DFT results

According to r²SCAN+rVV10, the reaction AlCl3 → AlCl2* + Cl* at a full inhibitor layer of butanethiol (bound by BuSH → C4H9* + S* + ½ H2; 2.7 per nm²) on clean tungsten (110) surface (1.48 nm² cell) (remark: an unconfirmed saddle; the inhibitors move aside, over an unknown barrier) has a Bader charge of the reacting W atom at the transition state of 0.13 e, a Bader charge of the reacting Al atom at the transition state of 1.88 e and a Bader charge of the reacting Cl atom at the transition state of -0.67 e.